Computed values

Ni$_{3}$GeSi (Cmcm, No. 63) by PET-OMat-S (machine-learned potential) => incompressibility 161 GPa
B$_{3}$Sb$_{2}$As (Imm2, No. 44), under biaxial strain of -1.5% in the (001) plane by GGA-PBEsol => hole effective mass m$_{h}$* harmonically averaged over directions 0.213 m₀, energy difference ΔE with respect to the unstrained lattice 5.766 meV atom⁻¹, average in-plane stress (σ$_{xx}$ + σ$_{yy}$)/2 (tensile > 0) -3.802 GPa
Ru$_{2}$PdNiSi$_{2}$ (P-6m2, No. 187) by MACE-MPA-0 (machine-learned potential) => incompressibility 256 GPa
MgCdZnO$_{3}$ (Imm2, No. 44), uniaxial strain ε = -1.5% along [100] by AM05 => calculated band-gap energy 0.72 eV